DFT results

When an O atom (bonded to 1 In and 2 Ga; 3.13 Å from the defect) at an O vacancy (charge 0; the missing O was bonded to 3 In; nearest metals In at 1.8 Å, In at 2.3 Å, In at 2.3 Å, Ga at 3.6 Å and Zn at 3.6 Å) in InGaZnO4 in a low-density amorphous state at 5.53 g/cm³ is calculated with LAK on r2SCAN geometries (remark: such values missed their lab check; a learned potential made the glass), the C_Q(¹⁷O) is 4.06 MHz.